Simulation summary

1. tetragonal CrRh3Ir12 (P4/mmm): r2SCAN PDOS(EF) of chromium 3d orbitals per eV per atom of Cr 0.68, PDOS(EF) of rhodium 4d orbitals per eV per atom of Rh 0.89, PDOS(EF) of iridium 5d orbitals per eV per atom of Ir 0.82
2. orthorhombic Co2FeF8 (Fmm2): r2SCAN+U band gap pressure coefficient -31.7 meV/GPa, calculated volume deformation potential of the band gap aV 3.62 eV, calculated direct band gap deformation potential ∂Eg,dir/∂ln V 3.80 eV, d ln M/d ln V 0.08, bulk modulus (K) 114 GPa
3. tetragonal ScZrAg4 (P4/mmm): r2SCAN magnetization M 0.0 μB per atom
4. triclinic CoTe6O13 (P-1): r2SCAN+U electron effective mass m* along a direction tilted 24° from the reciprocal axis a* 3.5 m_e, electron mass 15° off the [01−1] direction 5.0 m_e, electron mass 15° off the [111] direction 6.8 m_e